Calculations on Ag2SiSeS2 (Cmc21) with r2SCAN+rVV10 yield a formation enthalpy of -0.39 eV/atom.
Calculations on LiS2V (P31m) with r2SCAN yield a formation enthalpy of -1.37 eV/atom.
With r2SCAN, we obtain for Sc2S3 (P63/m) a formation enthalpy of -2.13 eV/atom. Experimentally, Sc2S3 (Fddd) has a formation enthalpy of -1171.5 kJ/mol (298 K).
Calculations on Ag2CdGeS4 (Pmn21) with r2SCANh yield a formation enthalpy of -0.48 eV/atom.